First-principles data

wurtzite AlN (space group P63mc), B on Al's site next to C on N's site, charge +2, spin 1/2, about Cs symmetry, nucleus: Al with 4 N at 1.88 to 1.93 Å, 4.97 Å from the atom with the most spin, mean of 2 alike; HSE06 (remark: the sign means little, as η is near 1); ²⁷Al quadrupolar coupling constant 2.38 MHz; quadrupolar asymmetry parameter ηQ 0.97